Formula; Symmetry; Method; Result
Sc7PBr12; R-3; r²SCAN+SOC; r2SCAN band gap with spin-orbit coupling 0.09 eV
Y3CS2; Immm; r2SCAN meta-GGA; "ε1 at 633 nm 5.6; imaginary part of the relative permittivity at 633 nm 3.3"